Calculated properties

crystal  space group  functional  theoretical E$_{gap}$ [eV]
Ba$_2$GaGeAs  P2$_1$/m  DFT-HSE06  0.27
Li$_2$YUF$_8$  I-4  DFT-HSE06  3.20
ScTaPt$_2$Sn$_2$  Pmn2$_1$  DFT-HSE06  1.02
LiAuI$_4$  P2$_1$/c  DFT-HSE06  1.17